DFT results

SCAN+rVV10 run on LaCu10In [Pmmm], neutral vacant copper site (site 2 of 5), 24-atom supercell, referenced to the pure elements (remark: doubtful: it includes the strain energy of another functional's geometry) finished: E_form = 1.4 eV
DFT (r2SCAN) run on YRhZn [P31m], neutral rhodium-on-yttrium antisite, 27-atom supercell, referenced to the pure elements finished: E_form = 2.5 eV